DFT results

TiCoAs (titanium cobalt arsenide) (Pnma), (010) slab, 7.3 Å thick layer | vdW-DF-cx (remark: doubtful: it includes the strain energy of another functional's geometry) | specific surface energy: 2.50 J/m2
CsCl-type CsH (Pm3̄m), (110) slab, 13.1 Å thick layer | r2SCAN | specific surface energy: 0.20 J/m2